Simulation summary

Task: estimate the r2SCAN, from the Fermi surface result for cubic ScZrCd2 in Pm-3m, cubic.
Answer: mean plasma frequency 2.58 eV